First-principles data

Crystal, Case, Functional, Remark, log₁₀ of the rate coefficient in cm³ molecule⁻¹ s⁻¹ at 100 °C in the high-pressure limit, log₁₀ of the rate coefficient in cm³ molecule⁻¹ s⁻¹ at 200 °C in the high-pressure limit, log₁₀ of the rate coefficient in cm³ molecule⁻¹ s⁻¹ at 300 °C in the high-pressure limit, log₁₀ of the rate coefficient in cm³ molecule⁻¹ s⁻¹ at 400 °C in the high-pressure limit
the gas-phase reaction MoH2Cp2 + SiCl(OSiH3)3 → MoH2CpCl + Si(OSiH3)3(cyclo[CHCHCHCHCH]), second reactant: a molecular model of a chloride; surface modeled: silica, transition-state theory with Eckart tunneling on PW6B95-D3(BJ)//ωB97X-D3(BJ), not checked against measurements, -42.9, -37.5, -33.9, -31.4
protonolysis reaction Si(OCH₃)₄(g) + HBr(g) → SiBr(OCH₃)₃(g) + CH₃OH(g), -, transition-state theory with Eckart tunneling on ωB97M-V//ωB97X-D3(BJ), this method missed its lab check on rates, -24.2, -22.0, -20.5, -19.4
SiCl₃ + GeH₃Cl abstraction channel of the gas-phase SiCl₄ + GeH₃ reaction, -, transition-state theory with Eckart tunneling on CCSD(T)//ωB97X-D3(BJ), "this method's rates of abstraction were about tenfold off measurements; its basis overbinds saddles with such heavy atoms, so the barrier is probably too low", -25.1, -22.4, -20.6, -19.4
ligand-exchange pathway from WOCl₄ + GeH₄ to WH(O)Cl₃ + GeH₃Cl in the gas phase, -, transition-state theory with Eckart tunneling on CCSD(T)//ωB97X-D3(BJ), "not checked against measurements; part of the path wasn't followed, so the barrier may be higher; its basis overbinds saddles with such heavy atoms, so the barrier is probably too low", -26.4, -23.6, -21.7, -20.4